Simulation summary

r²SCAN predicts that TaNb4S8 (P63/mmc) has a field gradient Vzz (Ta) of -14.5 ×10²¹ V/m², a field gradient's asymmetry (Ta) of 0.70, a quadrupole coupling size (Ta) of 1109 MHz and a highest NQR line (Ta) of 225 MHz. r²SCAN predicts that LaAg3Au (I4mm) has a field gradient Vzz (Au) of -27.4 ×10²¹ V/m² and a field gradient's asymmetry (Au) of 0.00. r2SCAN+U+rVV10 predicts that HgWCl₆ (C2/m) has a field gradient Vzz (Hg) of 37.5 ×10²¹ V/m², a field gradient's asymmetry (Hg) of 0.45, a quadrupole coupling size (Hg) of 351 MHz, a highest NQR line (Hg) of 181 MHz and a field gradient's asymmetry (W) of 0.00. r²SCAN predicts that Sr₅Pt₂In (I4/mcm) has a field gradient Vzz (Pt) of -18.0 ×10²¹ V/m² and a field gradient's asymmetry (Pt) of 0.07. r2SCAN+rVV10 gives BaLaAuSeS₂ (Cmcm) a field gradient Vzz (Au) of -13.0 ×10²¹ V/m², a field gradient's asymmetry (Au) of 0.91, a quadrupole coupling size (Au) of 172 MHz and a highest NQR line (Au) of 97.2 MHz. r²SCAN gives Mg₂PtGe (P6₃/mmc) a field gradient Vzz (Pt) of 9.57 ×10²¹ V/m² and a field gradient's asymmetry (Pt) of 0.00. r²SCAN gives SrCrIrP2 (I-4m2) a field gradient Vzz (Ir) of 14.2 ×10²¹ V/m², a field gradient's asymmetry (Ir) of 0.00, a quadrupole coupling size (Ir) of 280 MHz and a highest NQR line (Ir) of 140 MHz. r²SCAN predicts that CaHg₂ (P6/mmm) has a field gradient Vzz (Hg) of 38.5 ×10²¹ V/m² and a field gradient's asymmetry (Hg) of 0.00. r²SCAN gives Ca₂Cu₃AuGe₄ (P4̄m2) a field gradient Vzz (Au) of -3.14 ×10²¹ V/m² and a field gradient's asymmetry (Au) of 0.00. r²SCAN predicts that YPtSi (P6̄m2) has a field gradient Vzz (Pt) of 29.7 ×10²¹ V/m² and a field gradient's asymmetry (Pt) of 0.00. r²SCAN gives Ti₃TaIr₂ (P4/mmm) a field gradient Vzz (Ir) of -18.9 ×10²¹ V/m² and a field gradient's asymmetry (Ir) of 0.00. r²SCAN gives Y₃Ir₇B₂ (R3̄m) a field gradient Vzz (B) of -0.47 ×10²¹ V/m², a quadrupole coupling size (B) of 0.463 MHz and a highest NQR line (B) of 0.232 MHz. r²SCAN gives Hf2ZrAu4Sn4 (I-42m) a field gradient Vzz (Hf) of -0.88 ×10²¹ V/m², a quadrupole coupling size (Hf) of 71.9 MHz and a highest NQR line (Hf) of 15.4 MHz. r²SCAN gives Ca₂PtZn₄Ga₃ (P4̄m2) a field gradient Vzz (Pt) of 5.91 ×10²¹ V/m² and a field gradient's asymmetry (Pt) of 0.00. r²SCAN predicts that MgIrAs (P-62m) has a field gradient Vzz (Ir) of 7.01 ×10²¹ V/m² and a field gradient's asymmetry (Ir) of 1. r²SCAN predicts that V₂Pd₈Pt (C2/m) has a field gradient Vzz (Pt) of -1.85 ×10²¹ V/m² and a field gradient's asymmetry (Pt) of 0.17.